Calculated properties

Experiment gives SiO2 (quartz, P3121) at ambient pressure a refractive index of 1.553 (at 589.3 nm, 293 K) and a size of the birefringence of 0.0091 (single crystal, at 600 nm). Experiment gives SiO2 (α-quartz, P3121) at ambient pressure an electronic permittivity of 2.4.
Q: What does DFT-PBEsol give for alpha-quartz silicon(IV) oxide (space group P3₂21, no. 154) (at 3 GPa)?
A: The softest optical mode frequency at q = 0 (negative if unstable) is 134.7 cm-1, the direction-averaged optical dielectric constant is 2.592, the directionally averaged long-wavelength refractive index is 1.610 and the optical birefringence (extraordinary minus ordinary) is 0.012.

Task: estimate the DFT (LDA) result for rhombohedral KScO₂ (potassium scandium oxide) (space group R3̄m, no. 166).
Answer: softest optical mode frequency at q = 0 (negative if unstable) 135.5 cm-1

Q: What does PBE+D3(BJ) give for hexagonal Al₂NP (space group P6̄m2, no. 187) (remark: doubtful: it relaxed to a cell whose proportions differ from the given one's by over 8%)?
A: The softest optical mode frequency at q = 0 (negative if unstable) is -279.5 cm-1.

Task: estimate the PET-OMat-S (machine-learned potential) result for HfVN2 (space group P-6m2).
Answer: softest optical mode frequency at q = 0 (negative if unstable) 165.3 cm-1